Task: estimate the r²SCAN+U result for MnSO4 (Cmcm).
Answer: isochoric temperature derivative of pressure at room temperature from r2SCAN with a Hubbard U correction 2.07 MPa/K

Task: estimate the r²SCAN+U result for U2MnO6 (P42/mnm).
Answer: isochoric temperature derivative of pressure at room temperature from r2SCAN with a Hubbard U correction 1.91 MPa/K